First-principles data

Crystal & Case & Functional & Mean Zr–O bond length to the ligand's alcohol group [angstrom] & Mean Zr–O(hydroxo) distance [angstrom] & ⟨r(Zr–OH2)⟩ [angstrom] & H-bond count with outer waters (solute as donor) & no. of H-bonds accepted from outer H₂O \\
\hline
[Zr(C2H5O2)(OH)(H2O)5]2+ in water & capped octahedral, singlet, ligand bound by 1 alcohol O, protonated at alcohol O; ligand, in any protonation state: ethylene glycol & B3LYP-D4/C-PCM with 12 explicit outer waters & 1.987 & 2.043 & 2.273 & 9 & 4 \\